r²SCAN gives Sr3Y2Pt4 intermetallic [No. 12] a theoretical density of 8.180 g/cm^3, a mean NN distance of 2.910 angstrom, a unit-cell edge length a of 10.65 angstrom, a b-axis lattice constant of 3.970 angstrom, a c-axis lattice parameter of 12.14 angstrom and a β angle of the conventional unit cell of 105.1 °.

PBEsol predicts that the gadolinium yttrium scandium oxide GdY3Sc4O12 [No. 6] has a theoretical density of 5.454 g/cm^3, a mean NN distance of 2.108 angstrom, a unit-cell edge length a of 5.404 angstrom, a b-axis lattice constant of 7.876 angstrom, a c-axis lattice parameter of 5.692 angstrom and a β angle of the conventional unit cell of 90.01 °.

HSE06 predicts that B8C4SeS3 [No. 5] has a theoretical density of 3.590 g/cm^3, a mean NN distance of 1.725 angstrom, a unit-cell edge length a of 5.899 angstrom, a b-axis lattice constant of 8.235 angstrom, a c-axis lattice parameter of 5.898 angstrom and a β angle of the conventional unit cell of 90.00 °.

HSE06 gives BaSr2Lu2O5Te [No. 107] a theoretical density of 6.719 g/cm^3, a mean NN distance of 2.426 angstrom, a unit-cell edge length a of 6.108 angstrom, a c-axis lattice parameter of 23.05 angstrom, an average distance between Sr and its 4 nearest neighbours of 2.668 angstrom and an average distance between Ba and its 4 nearest neighbours of 2.872 angstrom.

PBEsol gives Sc4Hf4Co3IrCu4 [P-43m] a theoretical density of 9.964 g/cm^3, a mean NN distance of 2.723 angstrom, a unit-cell edge length a of 6.323 angstrom, an average distance between Ir and its 8 nearest neighbours of 2.767 angstrom and an average distance between Co and its 8 nearest neighbours of 2.729 angstrom.

r2SCAN+D3(BJ) gives the niobium molybdenum tungsten selenide Nb2MoWSe8 [No. 25] a theoretical density of 7.154 g/cm^3, a mean NN distance of 2.543 angstrom, a unit-cell edge length a of 3.378 angstrom, a b-axis lattice constant of 12.88 angstrom, a c-axis lattice parameter of 5.856 angstrom and an average distance between Mo and its 6 nearest neighbours of 2.543 angstrom.

PBEsol predicts that MgIn2Ru3Co6C3 [No. 12] has a theoretical density of 9.044 g/cm^3, a mean NN distance of 2.078 angstrom, a unit-cell edge length a of 9.633 angstrom, a b-axis lattice constant of 5.387 angstrom, a c-axis lattice parameter of 6.706 angstrom and a β angle of the conventional unit cell of 92.53 °.

r²SCAN gives the barium strontium gold oxide BaSr3Au2O [No. 71] a theoretical density of 6.361 g/cm^3, a mean NN distance of 2.794 angstrom, a unit-cell edge length a of 4.959 angstrom, a b-axis lattice constant of 5.204 angstrom, a c-axis lattice parameter of 16.39 angstrom and an average distance between Ba and its 2 nearest neighbours of 2.602 angstrom.